* (101)-oriented alpha-cristobalite SiO2 with 4.9 Q3 Si-OH surface sites per nm², band of the rock of CH3 bonded to Al (the higher in wavenumber of 2 such; 3 modes per cell) at the reacting site after the step O-SiMe3* + [AlMe2(OiPr)]2 → O-Al2Me3(OiPr)2* + SiMe4 (earlier: SiMe3(NMe2) binds at O-H and loses NMe2 as HNMe2), 1.6 nm² cell: r2SCAN+rVV10 (remark: such values missed their lab check in r2SCAN+rVV10; the product may have lower forms; less sure, as it couples to atoms that were held) intensity-weighted harmonic frequency ΣI_iω_i/ΣI_i 734 cm-1